Simulation summary

otherwise clean InP(110) surface, reaction C2H5* + H* → C2H6(g) (recombinative desorption) at two bonded surface atoms (In-C2H5 and P-H), 1.47 nm² supercell by HSE06-D3(BJ)//r²SCAN+rVV10 (remark: not checked against measurements) -> ΔE_rxn (separated products) -0.04 eV, pre-desorption reaction energy (to adsorbed products) -0.39 eV, desorption energy of the gas-phase product 0.36 eV
S-covered Nb(110) at a coverage of 3.3 S atoms/nm², starting from the clean surface, 0.92 nm² supercell by rev-vdW-DF2//r²SCAN+rVV10 (remark: r2SCAN+rVV10 missed its lab check on level shifts) -> Φ 5.04 eV, ΔΦ relative to the unmodified surface 0.32 eV
Ru [No. 194], vacancy-assisted beryllium migration, Ru-site substitutional–vacancy pair, vacancy also on the Ru site by r²SCAN -> Q_Bader(Be), lowest-energy state 1.39 e, magnetic moment of Be in the lowest-energy state 0 μB, relaxation volume in the lowest-energy state -7.0 Å^3, minimum Be-Ru distance in the ground state 2.58 Å
the reaction N2H4* → 2 NH2* on Ir(211) precovered with 1.6 acac per nm², 1.82 nm² cell, acac: acetylacetonate by optB88-vdW//rev-vdW-DF2 (remark: the same calculation in rev-vdW-DF2 missed its lab check on clean surfaces' barriers; the layer has a lower arrangement that the search missed; the layer rearranges into a higher form than its reference, and a lower one may exist; the search may have missed a lower arrangement of the layer; the clean surface's cell may differ in width) -> ETS(covered) − ETS(clean), both relative to the gas phase 0.00 eV